Ca2MoO6Sc [P21/c] by r²SCAN+U -> rms displacement along one axis at 298 K (Ca) 0.084 Å, rms displacement along one axis at 298 K (Sc) 0.063 Å, rms displacement along one axis at 298 K (Mo) 0.055 Å, rms displacement along one axis at 298 K (O) 0.082 Å
Ag2CuTaS4 [Pmn21] by r2SCAN -> rms displacement along one axis at 298 K (Ag) 0.190 Å, rms displacement along one axis at 298 K (Cu) 0.155 Å, rms displacement along one axis at 298 K (Ta) 0.107 Å, rms displacement along one axis at 298 K (S) 0.133 Å
Al3B4O12Sn [R32] by r2SCAN -> rms displacement along one axis at 298 K (Al) 0.058 Å, rms displacement along one axis at 298 K (Sn) 0.074 Å, rms displacement along one axis at 298 K (B) 0.063 Å, rms displacement along one axis at 298 K (O) 0.072 Å
Eu2MnSi2O7 [P-421m] by r²SCAN+U -> rms displacement along one axis at 298 K (Eu) 0.095 Å, rms displacement along one axis at 298 K (Mn) 0.090 Å, rms displacement along one axis at 298 K (Si) 0.078 Å, rms displacement along one axis at 298 K (O) 0.106 Å
RbLiHfS3 [Cmcm] by r2SCAN -> rms displacement along one axis at 298 K (Rb) 0.138 Å, rms displacement along one axis at 298 K (Li) 0.117 Å, rms displacement along one axis at 298 K (Hf) 0.090 Å, rms displacement along one axis at 298 K (S) 0.093 Å
Dy2O2S [P-3m1] by r2SCAN -> rms displacement along one axis at 298 K (Dy) 0.062 Å, rms displacement along one axis at 298 K (O) 0.072 Å, rms displacement along one axis at 298 K (S) 0.072 Å
CuOSSc [P4/nmm] by r2SCAN -> rms displacement along one axis at 298 K (Cu) 0.146 Å, rms displacement along one axis at 298 K (Sc) 0.086 Å, rms displacement along one axis at 298 K (O) 0.083 Å, rms displacement along one axis at 298 K (S) 0.105 Å
AuF5Mg [P-1] by r2SCAN -> rms displacement along one axis at 298 K (Mg) 0.099 Å, rms displacement along one axis at 298 K (Au) 0.095 Å, rms displacement along one axis at 298 K (F) 0.134 Å